Simulation summary

- HgCdTe (Hg content 68.75%)/Zn0.125Cd0.875Se0.375Te0.625 interface grown on CdTe(001): HSE06 + spin-orbit coupling conduction-band edge of Zn0.125Cd0.875Se0.375Te0.625 above that of Hg0.6875Cd0.3125Te 0.555 eV, valence-band edge of Hg0.6875Cd0.3125Te above that of Zn0.125Cd0.875Se0.375Te0.625 0.400 eV, theoretical E_g(Hg0.6875Cd0.3125Te) 0.105 eV, theoretical E_g(Zn0.125Cd0.875Se0.375Te0.625) 1.06 eV